DFT-HSE06 gives defect complex of Al_In and H near the interface of amorphous HfO$_{2}$ on amorphous In$_{2}$O$_{3}$ (0.3 angstroms inside the In$_{2}$O$_{3}$ (amorphous) from interface 1) (remark: one site in one model; not checked against measurements) an E$_{B}$, positive when bound, relative to interstitial H 4.9 Å deep in amorphous In$_{2}$O$_{3}$, E$_{F}$ = E$_{VBM}$ of amorphous In$_{2}$O$_{3}$ of -0.43 eV, a binding energy (positive if bound) relative to interstitial H 4.9 Å into the amorphous In$_{2}$O$_{3}$, Fermi level at mid-gap of amorphous In$_{2}$O$_{3}$ of -0.43 eV and a binding energy versus interstitial H 4.9 Å into amorphous In$_{2}$O$_{3}$, positive if bound, n-type limit with E$_{F}$ at the a-In$_{2}$O$_{3}$ CBM of -0.43 eV.